We ran DFT (r2SCAN) on the neutral V_Ta defect in tantalum manganese silicide TaMn2Si (Fm-3m) (32-atom cell) and found that its average outward movement of the atoms coordinating the defect site is -0.155 Å and its maximum host-atom displacement is 0.155 Å.

We ran HISS on the Sb_Ti defect (site 2 of 4) in HfTi4S4Se6 (P3m1) (25% Sb) and found that its mean density of states in a window of roughly ±0.4 eV centred on EF is 0.153 states/eV per atom.

When the (11-20) surface of YCuP (P-6m2) (7.8 Å film) is calculated with v2-sregTM, the mean density of states in a window of roughly ±0.2 eV centred on EF is 0.724 states/eV per atom.

We ran hybrid DFT (HSE06) on Fe2Co3Ir7 (Cmmm) and found that its volume per atom is 13.5 Å³ per atom.

When the Ba_La defect (next to 4 Pd and 8 Si) in lanthanum palladium silicide La2PdSi3 (Fmmm) (1 in 8) is calculated with SCAN+rVV10 (remark: doubtful: it includes the strain energy of another functional's geometry), the ΔE_sub is 1.31 eV.

We ran DFT (r2SCAN) on the Si_As defect (site 2 of 2) in ordered NbAs0.25P0.75 (Cm) (1 in 4) and found that its mean density of states in a window of roughly ±0.4 eV centred on EF is 0.347 states/eV per atom.

We ran DFT (r2SCAN) on the neutral V_Sc defect in Sr3Sc2Cu2O5Se2 (I4/mmm) (28-atom cell) and found that its average outward movement of the atoms coordinating the defect site is 0.092 Å and its maximum host-atom displacement is 0.525 Å.

When the Nb_Mg defect in magnesium vanadium oxide MgV2O4 (I41/amd) (1 in 4) is calculated with DFT (r2SCAN) (remark: not the ground state), the unit-cell parameter a is 5.920 Å, the c lattice constant is 8.669 Å, the average bond length at the dopant site (4 nearest neighbors) is 1.925 Å and the change in average atomic volume is 2.846 %.